Formula, Symmetry, Theory, Remark, Mixing enthalpy with respect to P63/mmc K2NaP and P63/mmc K2LiP [meV atom⁻¹]
K8Na3LiP4, Imm2, r2SCAN, -, 4.865
K8NaLi3P4, Imm2, LDA, doubtful: it includes the strain energy of another functional's geometry, 5.588